HF-mediated Ge–Si bond scission in the SiGe model cluster Ge(SiH$_{3}$)(OH)$_{2}$-SiH$_{3}$ in water, 4 further explicit waters, etchant at 1 mol/L, direct path with no adduct; LC-ωPBE-D3(BJ)/SMD//B3LYP-D4 (remark: this method missed its lab check; ωB97M-V's barriers for Ge and SiGe are far above those from measured etch rates); Gibbs energy of activation at 25 °C taken as the largest increase from the reactants or any preceding minimum 162.8 kJ mol⁻¹; common logarithm of the transition-state theory (TST) rate per bond per second in 1 molar etchant at 25 °C -15.7
thermal ALD of Ru on Ru(10$\bar{1}$1) using Ru(Me-amd)2(CO)$_{2}$ and N$_{2}$H$_{4}$, doses: 10 Pa for 2 s then 100 Pa for 10 s, with 5 s purges, Me-amd: N,N'-dimethylacetamidinate; a mean-field microkinetic model on rev-vdW-DF2 (worse than guessing on published processes) (remark: this model missed its lab check; the precursor already loosens a ligand as it lands; the model has no sink for the precursor's carbon, so any that stays limits growth; the precursor may go on decomposing, so the real window may end far lower; the film may be impure); minimum ALD-window substrate temperature (50–400 °C scanned) 300 °C
rhombohedral YOF [R-3m], interstitial Si; r²SCAN (remark: this charge state isn't settled); minimum Si–O interatomic distance in charge state -4 1.77 Å
amorphous In-Ga oxide (In:Ga = 1:2), Ga atom (bonded to 5 O; 3.59 Å from the defect) at an O vacancy holding one H (charge -1; as H on metal; the missing O was bonded to 1 In and 2 Ga; nearest metals Ga at 1.8 Å, In at 2.1 Å, Ga at 2.4 Å, In at 3.0 Å and Ga at 3.6 Å); HSE06 on r²SCAN geometries (remark: such values missed their lab check; a learned potential made the glass; it may ionize in a larger cell; metals trap two of the electrons, and in HSE06 such forms are almost never as stable as charge +1); ⁷¹Ga QCC (C_Q) 11.3 MHz
bare MgO(100), ordered monolayer of the alcohol C10H5F17O (R-OH → RO* + H*, R = 1H,1H,2H,2H-perfluorodecyl, H* on a surface anion), 2.84 molecules per nm², 1 per cell; r²SCAN+rVV10 on rev-vdW-DF2 geometries (remark: not checked against measurements; protons moved, so the layer isn't quite the equation's product); reaction energy per molecule relative to the uncoated surface and gas-phase molecules (negative = favorable) -1.54 eV
amorphous indium gallium oxide with an atomic In:Ga ratio of 3:1, O atom (bonded to 2 In and 1 Ga at 1.85 to 2.13 Å) (the higher in coupling of 2 such), defect-free, quenched sample 6; r²SCAN with semicore states (remark: such values missed their lab check; a learned potential made the glass); electric quadrupole coupling constant C_Q of the O-17 nucleus 5.27 MHz
gas-phase dissociative ionization e⁻ + NbPhCl4 → NbPhCl3⁺ + Cl + 2 e⁻; PBE0-D3(BJ)//ωB97X-D3(BJ) (remark: not checked against measurements); thermodynamic energy threshold E$_{thr}$ at 0 K 10.14 eV
the reaction Si2H6* → SiH3SiH2* + H* on Si-terminated Mo3Si(110) precovered with 3.7 N(CH3)2 per nm², 1.35 nm² cell; RPBE//rev-vdW-DF2 (remark: the saddle has no imaginary mode on a rigid slab; the layer rearranges into a higher form than its reference, and a lower one may exist; the search may have missed a lower arrangement of the layer); apparent activation barrier, referenced to the gas-phase reactant -0.21 eV; transition-state energy relative to that on the clean surface, both referenced to the gas phase 0.40 eV
sapphire (Al$_{2}$O$_{3}$), aluminum-site zirconium adjacent to aluminum-site lanthanum (ZrAl–LaAl), charge +2, spin 1/2, about C1 symmetry, nucleus: Zr with 6 O at 2.00 to 2.10 Å, part of the defect, 5.41 Å from the atom with the most spin; PBEsol on HSE06 geometries; ⁹¹Zr quadrupole coupling constant C$_{Q}$ -28.6 MHz; ∫(ρ↑ − ρ↓) dV over the atom's Voronoi cell 0.000 electrons
gaseous AlCl2(PH3), name: dichloro(phosphine)aluminium; G0W0@ωB97X-D3(BJ)//ωB97X-D3(BJ) (remark: not checked against measurements); IE of occupied level 1, numbered from the top with degenerate levels merged 7.7 eV; IE of occupied level 2, numbered from the top with degenerate levels merged 11.1 eV; IE of occupied level 3, numbered from the top with degenerate levels merged 11.4 eV; IE of occupied level 4, numbered from the top with degenerate levels merged 11.9 eV; IE of occupied level 5, numbered from the top with degenerate levels merged 12.7 eV; IE of occupied level 6, numbered from the top with degenerate levels merged 12.8 eV
Si(NHSiH$_{3}$)(NH$_{2}$)$_{2}$-NHSiH$_{3}$ + NH$_{4}$⁺/HF$_{2}$⁻ reaction in water (Si–N cleavage, silicon nitride cluster model), 3 further explicit waters, etchant at 1 mol/L, its parts already together, associative path; ωB97M-V/C-PCM//B3LYP-D4 (remark: this method missed its lab check; probably overstates the barrier, as another protonated group would leave first; ωB97M-V's Si-N barriers are far below those from measured etch rates); Gibbs energy of activation at 25 °C taken as the largest increase from the reactants or any preceding minimum 44.7 kJ mol⁻¹; decadic logarithm of the Eyring–Polanyi rate per bond in s⁻¹ at 25 °C with the pre-formed etchant complex at 1 mol dm⁻³ 5.0
reaction of SiH(CH$_{3}$)$_{2}$(OCH$_{3}$) with CH$_{3}$OH to form SiH(CH$_{3}$)(OCH$_{3}$)$_{2}$ and CH$_{4}$ in the gas phase; ωB97X-D3(BJ); entropy change of the reaction at 298 K and 1 bar -25.5 J/(mol K); ZPE contribution to the enthalpy of reaction -0.9 kJ mol⁻¹
amorphous Al$_{2}$O$_{3}$ capped with amorphous HfO$_{2}$, Hf atom (bonded to 1 H at 1.90 Å and 5 O at 2.04 to 2.16 Å; bonded to the added H; 1.5 Å into the amorphous HfO2 from the interface) at an O vacancy with added H (charge +1; 0.5 Å into the amorphous HfO2 from the interface) in a stack; r²SCAN ΔSCF on HSE06 geometries (remark: atoms' shifts narrowly missed their lab check; one small model of the interface; includes a wider rearrangement of the stack; atoms move off their sites; the frozen core made Hf's shifts 21% too large in test molecules); Hf 4f binding energy shift relative to the average inside the defect-free amorphous HfO$_{2}$ 0.05 eV
CuAl2 [I4/mcm], randomly placed Mg atoms on Al sites, 11.9 per 100 lattice sites, or 18% of the Al sites; PBEsol; density of states at the Fermi level 0.35 states/(eV atom)
pristine Al(111) surface, reaction Si2H6 → SiH3* + SiH3* (dissociative adsorption), 1.10 nm² cell; transition-state theory on rev-vdW-DF2//r²SCAN+rVV10 (remark: r2SCAN+rVV10 missed its lab check on barriers; a lower path may exist); log10 of the reaction rate per free site in s⁻¹ from the gas at 1 Torr and 100 °C -9.8; log10 of the reaction rate per free site in s⁻¹ from the gas at 1 Torr and 200 °C -7.0; log10 of the reaction rate per free site in s⁻¹ from the gas at 1 Torr and 300 °C -5.1; log10 of the reaction rate per free site in s⁻¹ from the gas at 1 Torr and 400 °C -3.7; base-10 logarithm of the rate constant (s⁻¹) at 100 °C, with the adsorbed state as the initial state -3.9; base-10 logarithm of the rate constant (s⁻¹) at 200 °C, with the adsorbed state as the initial state -0.4
nonpolar o-phase (Pbcn) HfO$_{2}$ (101) film with 8 layers of metal ions and vacuum on both sides, indexed on a 4.9 × 5.7 × 5.2 Å cell, with 2 H2O taken up on each face per 41 Å² cell; r²SCAN+rVV10 (remark: this method missed its lab check; the bare film is only metastable); integral adsorption energy per H$_{2}$O, starting from the uncovered film (negative for exothermic uptake) -1.892 eV
uncovered GaAs (110) crystal face, etch step *GaCl + Cl2(g) → *GaCl-Cl + Cl (on 1 As), where Cl is shared with Ga (Cl2 splitting its Cl-Cl bond; once the site has reacted with 1 Cl2), 1.35 nm² cell; r²SCAN+rVV10 (remark: charges from the smooth valence density); net Bader charge on the atoms originating from the gas, with the products adsorbed -1.07 e
interstitial B at the metastable form of the coincidence interface of C54 TiSi2(001) with N-terminated wurtzite AlN(000-1), one solute atom per 0.79 nm², matched at 4:9 surface cells, rotated by 0.1°, AlN strained by 2.5% and 1.9%, with a the shortest axis and c the longest; r²SCAN (remark: this method missed its lab check; an idealized interface, with no sites tried inside the AlN; the clean interface may be only metastable; may not be fully relaxed; the conductor would break within itself first; the fracture surfaces are metastable); free-surface minus interface segregation energy per solute atom (Rice-Wang, negative = embrittling), with the solute on the TiSi$_{2}$ fracture surface -0.08 eV; change in work of separation per unit area, solute on the TiSi$_{2}$ fracture surface -0.02 J/m^2
O vacancy holding one H in amorphous In-Sn oxide (In:Sn = 9:1); DD-PBE0 (remark: a learned potential made the glass; not checked against measurements; leaves out levels buried in the valence band; some of its traps are shallow in r2SCAN, and may ionise in a larger cell); site-to-site standard deviation of the filled Kohn-Sham defect level, q = -1 0.28 eV
Cu2O [Pn-3m], Mg on Cu's site next to Mg on Cu's site, charge +2; r²SCAN (remark: such values missed their lab check); average change in oxygen 1s binding energy from its perfect-crystal value for 2 atoms 1.6 Å from the defect center (initial-state approximation) 1.08 eV; oxygen 1s initial-state core-level shift (CLS) in binding energy with respect to the pristine crystal, for the one atom with the lower value among 2 inequivalent types 2.5 Å from the center of the defect 1.13 eV; initial-state O 1s core-level shift (CLS, binding-energy scale) from pristine bulk for one atom in the shell 2.5 Å from the defect center, higher in value of the shell's 2 site classes 1.21 eV; initial-state O 1s BE shift vs. pristine bulk (one atom, 3.7 Å from defect center) 0.42 eV; initial-state O 1s BE shift vs. pristine bulk (one atom, 3.8 Å from defect center) 0.44 eV
hafnium zirconium oxide (HfZrO$_{4}$) [Pc], hafnium-site tungsten (WHf), polar orthorhombic phase, Hf and Zr in alternate (001) planes, charge -1, spin 3/2, about C1 symmetry, nucleus: Zr with 7 O at 2.05 to 2.24 Å, 3.41 Å from the atom with the most spin; PBEsol on HSE06 geometries; ∫(ρ↑ − ρ↓) dV over the atom's Voronoi cell 0.016 electrons
amorphous In$_{2}$O$_{3}$ (a-In$_{2}$O$_{3}$), O atom (neighbours In at 2.05 Å (which has 6 O), In at 2.14 Å (6 O), In at 2.24 Å (7 O), In at 2.57 Å (6 O)), defect-free, quenched sample 6, 1 eV broadening, energy scale calibrated to ZnO's measured peak; r²SCAN with a full core hole (remark: not checked against measurements; a learned potential made the glass); σ$_{peak}$ (O K-edge absorption, 1st of 2 peaks) 1.11 Mb; X-ray absorption cross-section σ at the 2nd of 2 O K-edge peaks 0.82 Mb
(111) face of TiN with NH filling all positions of the missing next nitrogen layer, Si atom (in C4H12NSi; bonded to 2 H and N, and to N of the surface) of the adsorbed product of the step N-H* + SiH2(NEt2)2 → N-SiH2(NEt2)* + HNEt2, coverage 1.08 per nm²; RPBE ΔSCF on r²SCAN+rVV10 geometries (remark: not checked against measurements; an idealized termination; the product may have lower forms; the hole is probably overscreened in this small cell); core-level Si 2p3/2 binding-energy shift (relative to Si bonded to 2 H and 2 N in gaseous SiH2(NEt2)2, after adding the adsorbate-free surface's work function) -2.51 eV
Cl-terminated Si(111) (one Cl per top-layer Si atom), F atom (bonded to Si of the surface; F-surface Si 1.64 Å) of reacted XeF2 (split into Xe (with no bond to the surface) and 2 × F (on Si)), coverage 0.87 per nm²; PBEsol ΔSCF on r²SCAN+rVV10 geometries (remark: not checked against measurements; other products may be lower); F 1s XPS chemical shift referenced to the F atom bonded to Xe in the free XeF$_{2}$ molecule -0.04 eV